| Formula | Space group | System | Theory | Result |
|---|---|---|---|---|
| imiterite (Ag2HgS2) | P21/c | (010) surface, 7.9 Å film | mTASK | computed direct band gap 1.687 eV |
| K₂NiPbN₆O₁₂ | Fm3̄ | v_K⁰ center, 44-atom cell | revPBE0 | computed E_gap (HOMO-LUMO) 0.000 eV; total spin moment per cell 3 μ_B; highest spin magnetic moment among all atomic sites 1.457 μ_B |
| Sc₂CF₂ | R3̄m | free-standing 2D crystal, 3 layers | rev-vdW-DF2 | EA 4.2 eV |
| Mg₂ScPd₂ | P3̄m1 | Cu_Mg center, 1 in 12 | HSE06 hybrid DFT | energy of substitution 0.8 eV |